Formula; Space group; System; Theory; Result
Al2MgMnO6; #146; temperature: 300; r²SCAN+U; "Γ_4ph/Γ_total of heat-carrying phonons at 300 K (r2SCAN+U, BTE) 2.0 %; phonon mean free path at 50% cumulative lattice thermal conductivity at 300 K (BTE, r2SCAN+U) 61.1 nm"
Pt2ZnGa2Ge; Pnma; -; r2SCAN meta-GGA; cell volume per atom 17.4 Å3/atom
CuO2Rh; #194; temperature: 300; r²SCAN+U; "phonon thermal conductivity κ_ph in the direction where it is highest, from the Boltzmann equation with r2SCAN+U at 300 K 78.65 W/m-K; κ_l,avg (300 K, isotopically pure, BTE, r²SCAN+U) 80.60 W/m-K; Γ_4ph/Γ_total of heat-carrying phonons at 300 K (r2SCAN+U, BTE) 15.6 %; phonon mean free path at 50% cumulative lattice thermal conductivity at 300 K (BTE, r2SCAN+U) 97.8 nm; lattice thermal conductivity along the a axis at 300 K from the Boltzmann transport equation with r2SCAN+U 78.27 W/m-K; lattice contribution to the thermal conductivity along b at 300 K (Peierls–Boltzmann equation, r2SCAN with a Hubbard U correction) 78.27 W/m-K"
zincblende MnSe(110) surface; -; -; r2SCAN meta-GGA; surface formation energy 0.52 J m⁻²
GaMg; #136; -; r2SCAN meta-GGA; "bandwidth of hyperbolic dispersion 0.00 eV; metric chroma (C*) 2; lightness index L* 89; a* 1; b* (yellowness/blueness) 2; smallest eigenvalue of the plasma frequency tensor 3.73 eV"
Ca4O5Sn; #87; -; HSE06 hybrid DFT; theoretical bandgap 2.58 eV
As2Li2Th; #164; -; r2SCAN meta-GGA; cell volume per atom 22.4 Å3/atom
Pt5AsSe3; Pc; -; r2SCAN meta-GGA; "modulus of rigidity 52 GPa; elastic modulus (E) 139 GPa"
InAl2Sb3; Imm2; (132) surface; r²SCAN+rVV10; surface formation energy 0.69 J m⁻²
CsRbCuAuO2; P4/mmm; temperature: 300; Boltzmann equation in PET-MAD, on a structure that the potential relaxed and DFT didn't; "direction-averaged lattice thermal conductivity at 300 K from the phonon BTE with a machine-learning interatomic potential 0.71 W/m-K; MLIP-BTE lattice thermal conductivity κ_L in the best-conducting direction at 300 K 0.82 W/m-K; lattice thermal conductivity along the least conductive direction at 300 K (BTE, machine-learned potential) 0.65 W/m-K; κ_L anisotropy (max/min) at 300 K from the phonon BTE with an ML potential 1.26; mean phonon thermal conductivity κ_ph at 300 K for isotopically pure material (Boltzmann transport, machine-learned force field) 0.71 W/m-K; mean relative phonon linewidth at 300 K (BTE, machine-learning potential) 4.70 %"
O8Pb6Ti; #14; -; SCAN; cell volume per atom 19.0 Å3/atom
Ga4P4SZn; #160; -; HSE06 hybrid DFT; theoretical smallest direct gap 2.19 eV